Q: What does DFT (PBEsol) give for PdPt3Ge2Si2 (space group Pm)?
A: The avg. distance from Pt to its 10 NNs is 2.700 Å and the avg. distance from Pd to its 10 NNs is 2.699 Å.